First-principles data

compound	symmetry	method	remark	electron effective mass [m_e]
SnSrLi₂Te₂Se₂	Fmm2	r²SCAN+D3(BJ)-ATM	-	0.41
TaScCa₂O₆	I4/m	AM05	doubtful	0.87
KB₂AsO₆	R3̄	r²SCAN	-	1.01
Al₂Sr₃O₆	I4/mmm	optPBE-vdW	-	0.54
CdRb₂F₄	I4/mmm	r²SCAN	-	0.51
Sn₂CdCaP₄	I4̄	r²SCAN+D3(BJ)-ATM	-	0.14
Al₄P₃N	R3m	rev-vdW-DF2	-	0.19
Ga₂CuLiSe₂S₂	C2	GGA-PBEsol	-	0.16
PtSn₂S₆	C2/m	r²SCAN+rVV10	-	0.46
BiInSe	P2₁/m	HSE06+D3(BJ)	-	0.12
AlGaSnI6	R3	rVV10	-	0.40
CaNaBN₂	I4̄m2	LDA	-	0.50
K₂O	P4₂/mnm	LDA	-	0.35
NbAg₂LiS₄	P4̄2m	r²SCAN	-	1.35
CdMgAt₄	I4₁/a	rMGGAC	-	0.26
NbScO₄	Pnc2	TPSS	-	2.45
Tl₂K₂CsH₅	C2/m	r²SCAN	-	0.47
CdTlFI₂	P2₁/m	rVV10	doubtful	0.52
Sn₂Pb₃S₃Se₂	R3m	HSE	doubtful	0.12
Rb6H4IBr	C2/m	HLE16	doubtful	0.62
Be₃Cd₂S₂Te₃	R3m	r²SCAN	-	0.24
KScTe₂	P3̄m1	HLE17	doubtful	1.10
Li4H2O2BrCl	Pm	EV93	-	0.54
CdCuAgSiSe₄	I4̄	r²SCAN	-	0.10
Ga₂Zn₂O₅	R3m	TASK	-	0.28
NbLuO₄	P2₁/c	MVS	doubtful	0.72
Ga₄BSb₅	I4̄m2	MGGAC	-	0.17
PtHfS₃Se	Cm	r²SCAN+rVV10	-	0.45
HfK₂Cl₂I₄	C2/m	LAK	doubtful	1.22
Cd₂AuAgCs₂Se₄	C2/m	PBEsol+D3	-	0.27
SnGa₂Te	I4̄2d	r²SCAN	doubtful: the gap is so narrow that the bands may be inverted	0.02
Mg₂NaRbAs₂	P4mm	optB88-vdW	-	0.12